Simulation summary

AM05 gives rhombohedral ordered Sn₀.₂₅Si₀.₇₅ in R3m (under uniaxial strain of +1.5% in the [11-20] direction, other dimensions fixed) a strain energy per atom of 2.289 meV/atom and a uniaxial stress (tension positive) of 2.033 GPa. MACE-MPA-0 (machine-learned potential) predicts that SiSn in Imm2 (+2.4% biaxial strain in the (001) plane, other dimensions held) has a strain energy per atom of 11.39 meV/atom and an average in-plane stress (tensile positive) of 2.593 GPa. r2SCAN gives GeSi3 in Pmc21 (+2.25% shear strain between [001] and [100]) a strain energy per atom of 1.712 meV/atom and a shearing stress (τ) of 1.175 GPa. PET-OMat-S (machine-learned potential) gives a sheet of Bi2Se2Te (-0.75% biaxial strain in its plane) a strain energy per atom of 0.684 meV/atom and an average in-plane stress (tensile positive) of -0.493 N/m. LDA predicts that a 2D sheet of ordered W₀.₅Mo₀.₅S₂ (under an in-plane biaxial strain of +2.25%) has a strain energy per atom of 15.26 meV/atom and an average in-plane stress (tensile positive) of 3.805 N/m. GFN1-xTB (tight binding) predicts that alpha-gallium(III) nitride (+1.2% uniaxial deformation along [1-100]) has a strain energy per atom of 0.846 meV/atom and a uniaxial stress (tension positive) of 1.744 GPa. PBE predicts that Sr2PtO2S2 in Imm2 (+0.5% uniaxial strain along [001]) has a strain energy per atom of 0.180 meV/atom and a uniaxial stress (tension positive) of 0.744 GPa. PET-OMat-S (machine-learned potential) predicts that tetragonal ordered Sc₀.₅Al₀.₅N in P4/mmm (+1% uniaxial deformation along [100]) has a strain energy per atom of 1.225 meV/atom and a uniaxial stress (tension positive) of 3.913 GPa. PET-OMat-S (machine-learned potential) predicts that tetragonal tungsten disilicide in I4/mmm (-0.5% isotropic strain within the (001) plane) has a strain energy per atom of 1.072 meV/atom and an average in-plane stress (tensile positive) of -2.529 GPa. PW91 predicts that rhombohedral AlZnScO₄ in R3m (-1% isotropic strain within the (0001) plane) has a strain energy per atom of 2.129 meV/atom and an average in-plane stress (tensile positive) of -3.194 GPa. PBE gives rock-salt lithium hydride (under uniaxial strain of +3% in the [110] direction, other dimensions fixed) a strain energy per atom of 1.682 meV/atom and a uniaxial stress (tension positive) of 2.667 GPa. PBEsol predicts that orthorhombic ordered Sn₀.₅Ge₀.₅O₂ in Cmmm (ε_biax = +2% in the (001) plane, all other strains zero) has a strain energy per atom of 10.15 meV/atom and an average in-plane stress (tensile positive) of 7.611 GPa.